Computed values

formula & case & theory & remark & result \\
\hline
the reactant complex of the gas-phase protolysis RhCp(CO)2 + HCOOH → Rh(HCOO)(CO)2 + CpH & singlet & ωB97X-D3(BJ) & - & separation of the hydrogen and carbon atoms between which the reaction forms a bond 2.82 Å; H-C Mayer bond order (bond formed by the reaction) 0.00 \\
the product complex of the gas-phase protolysis IrCp(CO)2 + HCl → IrCl(CO)2 + CpH & singlet & ωB97X-D3(BJ) & - & separation of the hydrogen and carbon atoms between which the reaction forms a bond 1.10 Å; H-C Mayer bond order (bond formed by the reaction) 0.92 \\
the reactant complex of the gas-phase reaction Al(CH3)3 + B(OH)(OSiH3)2 → Al(OB(OSiH3)2)(CH3)2 + CH4 & singlet; second reactant: a molecular model of boron's hydroxyl; surface modeled: silica & ωB97X-D3(BJ) & - & separation of the hydrogen and carbon atoms between which the reaction forms a bond 2.04 Å; H-C Mayer bond order (bond formed by the reaction) 0.10 \\
transition state of the gas-phase reaction Ru(C2H5)Cp(CO)2 + B(OH)(OSiH3)2 → Ru(OB(OSiH3)2)Cp(CO)2 + C2H6 & singlet path, step 1 of 2; second reactant: a molecular model of boron's hydroxyl; surface modeled: silica & ωB97X-D3(BJ) & - & separation of the hydrogen and carbon atoms between which the reaction forms a bond 1.25 Å; H-C Mayer bond order (bond formed by the reaction) 0.52 \\
product complex of the gas-phase silylation Ir(EtCp)(chd) + SiH4 → Ir(SiH3)(chd) + EtCpH & singlet; EtCpH: 1-ethylcyclopentadiene, chd: 1,3-cyclohexadiene & ωB97X-D3(BJ) & - & separation of the hydrogen and carbon atoms between which the reaction forms a bond 1.10 Å; H-C Mayer bond order (bond formed by the reaction) 0.95 \\
transition state of the gas-phase protolysis Ni(CH2CHCH2)Cp + CH3OH → Ni(CH3O)Cp + CH3CHCH2 & on the singlet surface & ωB97X-D3(BJ) & spin-contaminated & length of the developing hydrogen–carbon bond 1.36 Å; Mayer bond order between the bond-forming H and C atoms 0.56 \\
the product complex of the gas-phase reaction Ru(EtCp)(dmpd) + Si(NH2)4 → Ru(NHSi(NH2)3)(EtCp) + Hdmpd & singlet; second reactant: a molecular model of an amino group; surface modeled: silicon nitride; Hdmpd: 2,4-dimethyl-1,3-pentadiene, dmpd: 2,4-dimethylpentadienyl & ωB97X-D3(BJ) & - & separation of the hydrogen and carbon atoms between which the reaction forms a bond 1.10 Å; H-C Mayer bond order (bond formed by the reaction) 0.96 \\
transition state of the gas-phase reaction Hf(CH3)2Cp2 + Si(OH)2(OSiH3)2 → Hf(OSi(OH)(OSiH3)2)(CH3)2Cp + CpH & singlet path; second reactant: a molecular model of a geminal silanol; surface modeled: silica & ωB97X-D3(BJ) & - & length of the developing hydrogen–carbon bond 1.39 Å; Mayer bond order between the bond-forming H and C atoms 0.50 \\
reactant complex of the gas-phase reaction Hf(MeCp)2(CH3)2 + Si(OH)2(OSiH3)2 → Hf(OSi(OH)(OSiH3)2)(MeCp)(CH3)2 + MeCpH & singlet; second reactant: a molecular model of a geminal silanol; surface modeled: silica; MeCpH: 1-methylcyclopentadiene & ωB97X-D3(BJ) & - & separation of the hydrogen and carbon atoms between which the reaction forms a bond 3.03 Å; H-C Mayer bond order (bond formed by the reaction) 0.00 \\
the reactant complex of the gas-phase protolysis Ga(C2H5)3 + CH3OH → Ga(C2H5)2(CH3O) + C2H6 & singlet & ωB97X-D3(BJ) & - & separation of the hydrogen and carbon atoms between which the reaction forms a bond 3.10 Å; H-C Mayer bond order (bond formed by the reaction) 0.00 \\
transition state of the gas-phase protolysis CoCp(CO)2 + HCOOH → Co(HCOO)(CO)2 + CpH & on the singlet surface & ωB97X-D3(BJ) & - & length of the developing hydrogen–carbon bond 1.22 Å; Mayer bond order between the bond-forming H and C atoms 0.64 \\
transition state of the gas-phase reaction Al(CH3CH(CH3)O)(CH3)2 + Si(OH)(NH2)3 → Al(CH3CH(CH3)O)(OSi(NH2)3)(CH3) + CH4 & singlet path; second reactant: a molecular model of a silanol on nitride; surface modeled: silicon nitride & ωB97X-D3(BJ) & - & length of the developing hydrogen–carbon bond 1.48 Å; Mayer bond order between the bond-forming H and C atoms 0.40 \\